DFT results

Formula; Space group; Theory; Remark; Static dielectric constant
cubic Ba2 Ir1 Nb1 O6; No. 225; r²SCAN; -; 21.7
tetragonal ordered Mg0.5Hg0.25Zn0.25Se; No. 121; r2SCAN and r2SCAN+rVV10; -; 10.0
Sr2La2O5; Cmce; r²SCAN; -; 30.1
Ca3PN; Pm-3m; r²SCAN; -; 41.8
LiH2PO4; Pna21; r²SCAN; -; 4.7
trigonal Ba1 F6 Mg1 Ni1; No. 163; r2SCAN+U and HSE06; -; 6.8
MgFeV(P2O7)2; P1; r2SCAN+U and HSE06; -; 7.4
orthorhombic MgGeN2; No. 33; r²SCAN; -; 8.7
orthorhombic Be2 N3 P1; No. 36; r²SCAN; -; 8.7
SmZnPO; R-3m; r²SCAN; -; 17.7
defect chalcopyrite HgAl2S4; -; r²SCAN; -; 9.9
monoclinic Au1 Br4 Rb1; No. 14; r2SCAN and r2SCAN+rVV10; -; 6.4
Ba2CoUO6; Fm-3m; r2SCAN+U and HSE06; has imaginary modes; 18.2
tetragonal ordered BaHf0.5Zr0.5N2; No. 99; r²SCAN; -; 28.6
rhombohedral Ca3 O6 Rh1 Sc1; No. 167; r²SCAN; -; 15.2
monoclinic Ca1 Nb3 O8; No. 8; PBEsol+U; -; 45.6